compound	case	theory	remark	switching barrier [meV per formula unit]	spontaneous polarization (half the charge switched along c) [μC/cm²]
polar orthorhombic Hf0.5Zr0.5O2 (space group Pca2₁)	(001)-oriented film at 0% epitaxial strain, biaxial, one Hf16Zr16O64 special quasirandom structure, uniform switching through the t-phase	LDA	not checked against measurements	60.5	56.6